crystal, space group, theory, remark, ω_max(Γ) [cm-1]
ZrSi5C6, P3m1, GFN1-xTB (tight binding), without LO-TO splitting, 831